First-principles data

## Y<sub>2</sub>Ag<sub>3</sub>Al<sub>5</sub> in Ibam, orthorhombic
r2SCAN meta-GGA results
mean Y Bader volume: 17.1 Å3
mean Ag Bader volume: 29.4 Å3
mean Al Bader volume: 14.8 Å3

## Bi<sub>2</sub>CdTcO<sub>6</sub> in R3, rhombohedral
r2SCAN shifted to the HSE06 gap results
refractive index extrapolated to infinite wavelength: 2.46
ε<sub>∞</sub>: 6.03
n at 589 nm: 2.61
birefringence Δn at long wavelengths: 0.087
birefringence at 589 nm: 0.124
direct absorption onset at α = 1 μm⁻¹: 2.79 eV

## Zr<sub>2</sub>Se<sub>3</sub> in C2/m, monoclinic
r2SCAN meta-GGA results
compression modulus: 71 GPa

## MgPd<sub>7</sub>Te<sub>2</sub> in I4/mmm, tetragonal
r2SCAN meta-GGA results
remark: metallic, and in good metals electrons carry most of the heat
ratio of bulk modulus to shear modulus: 3.44
longitudinal wave speed c<sub>L</sub>: 4.31 km/s
shear sound velocity: 1.97 km/s
average speed of sound: 2.22 km/s
Debye temperature: 253 K
minimum lattice thermal conductivity: 0.67 W/m-K

## CoRh<sub>3</sub> in Pm-3m, cubic
r2SCAN meta-GGA results
mass per unit volume: 11.5 g/cm^3

## La<sub>3</sub>Fe<sub>2</sub>Al<sub>3</sub> in C2/m, monoclinic
r2SCAN meta-GGA results
formation energy per atom: -0.21 eV/atom

## Cs<sub>2</sub>KUF<sub>8</sub> in I-4m2, tetragonal
r2SCAN+U results
calculated electronic band gap: 1.69 eV

## Tl<sub>7</sub>Sb<sub>2</sub> in Im-3m, cubic
r2SCAN+rVV10 results
compression modulus: 32 GPa